DFT results

Al4P3As (P-4m2) | GGA-PBEsol | bulk modulus 83 GPa
RbCsZnO2 (I4mm) | SevenNet-l3i5 (machine-learned potential) | lowest optical phonon at the zone centre (negative if imaginary) 50.33 cm⁻¹
CsCuC2 (P4/mmm) | HSE (remark: doubtful) | hole mass (harmonic mean over directions) 0.982 m_e
LaAuAl$_{5}$ (P4/mmm) | LDA (VWN)+SOC | density of states within about 0.2 eV of the Fermi level 0.337 states/eV per atom